| Compound | Symmetry | System | Theory | Cleavage energy [J/m2] |
|---|---|---|---|---|
| rhombohedral PbHgSe₂ | R3m | freestanding sheet, 2-layer slab | r²SCAN+D3(BJ) | 0.30 |